Simulation summary

r2SCAN+rVV10 run on (2×2)-O/Ru(0001) (0.25 ML, hcp hollow), surface O atom (bonded to 3 Ru, and to Al of the adsorbate; 0.1 Å above the adsorbate-free surface's top heavy atom) beside intact adsorbed AlH3(NMe3), coverage 0.99 per nm² (remark: at best metastable, as a reacted form is lower) finished: minimum bond distance r_min(O–Ru) = 2.05 Å, O-Ru bond length (max) = 2.08 Å, O–Al bond length to the adsorbate = 1.99 Å